With r2SCAN with HSE06 band edges, we obtain for Ag_{i} in β-gallia [C2/m] (at the chemical-potential limit giving the lowest formation energy, Δμ(Ag) = 0 eV (elemental reference)) (remark: a lower state may be missing; not checked against measurements) a formation energy with Fermi level at valence band top (charge +2) of 0.24 eV, a formation energy with Fermi level at valence band top (charge +1) of 1.45 eV and a formation energy with Fermi level in mid gap of 3.55 eV.
Calculations on B_{C} in 4H-carborundum (substitutional 2a site bonded to 4 Si, mean bond length at the site 1.89 Å, chemical-potential limit that minimises the formation energy, μ_B − μ_B(elemental) = -0.06 eV, μ_C − μ_C(elemental) = -0.59 eV) with r2SCAN with HSE06 band edges (remark: not checked against measurements) yield a formation energy with Fermi level at valence band top (charge 0) of 2.03 eV, a formation energy with Fermi level at valence band top (charge -1) of 2.88 eV and a formation energy with Fermi level in mid gap of 1.31 eV.
With r2SCAN with HSE06 band edges, we obtain for Cr_{i} in zinc-blende gallium(III) phosphide [F-43m] (at the chemical-potential limit giving the lowest formation energy, Δμ(Cr) = -0.14 eV (elemental reference)) (remark: a lower state may be missing; the defect may not keep this charge in a larger cell; an unsure finite-size correction; not checked against measurements) a formation energy with Fermi level at valence band top (charge +3) of 1.71 eV.
Calculations on interstitial Mg in rutile GeO2 [P42/mnm] (in the growth that favours it most, with chemical potentials relative to the elements of -3.58 eV for Mg) with r2SCAN with HSE06 band edges + a hydrogenic model with r2SCAN's band mass (remark: a lower state may be missing; not checked against measurements) yield a formation energy with Fermi level at valence band top (charge +1) of 1.93 eV and a formation energy with Fermi level at valence band top (charge 0) of 5.66 eV.